Computed values

When a N vacancy in h-boron nitride (space group No. 194) (at the measured lattice, charge -1, atom: B with 3 N at 1.43 to 1.45 Å, 2.9 Å from the defect) is calculated with PBEsol ΔSCF on r2SCAN geometries (remark: such values missed their lab check, which had only other elements), the B 1s BE shift vs. pristine crystal is -1.71 eV.
We ran HSE06 ΔSCF on r2SCAN geometries on a B dopant on a Si site complexed with a P dopant on a Si site in 4H-silicon carbide (space group No. 186) (4H polytype, charge 0, on the Si site with 4 C at 1.89 to 1.90 Å and the Si site with 4 C at 1.88 to 1.89 Å, atom: B with 4 C at 1.74 to 1.84 Å, part of the defect) (remark: such values missed their lab check, which had only other elements) and found that its B 1s core-level shift with respect to B_Si in the -1 charge state is 0.52 eV.